Computed values

At the DFT-PBEsol level, Te11Se [C2] (-1% biaxial strain in the (001) plane) shows a largest Te–ligand distance in the first coordination shell of 2.926 Å and a strain along the (001) plane normal of 1.518 %.